Simulation summary

a (100)-oriented NpCu2Ge2 surface in I4/mmm (4.0 Å thick) was studied in LDA, where its net magnetization equals 0.80 μB per atom. A neutral Al vacancy (next to 8 Al and 4 Ti) in TiAgAl2 in P4mm (32-atom cell, from the pure elements) was studied in PBEsol, where its energy of formation equals 1.68 eV. Within LDA, Ru2ZnAl3 in P4/mmm is found to have a mean density of states in a window of roughly ±0.2 eV centred on EF of 0.282 states/eV per atom. Within DD-r2SCANH, WMo3SSe7 in P3m1 is found to have a computed maximum gap around the Fermi energy of 0.991 eV and a computed HOMO-LUMO gap of 0.991 eV.